alpha-CsPbBr<sub>3</sub> was studied in GW (G₀W₀@LDA), where its computed E<sub>gap</sub> equals 2.5 eV.
F3 Y1 in P-3m1 was studied in PBEsol (remark: doubtful), where its computed E<sub>gap</sub> equals 7.7 eV.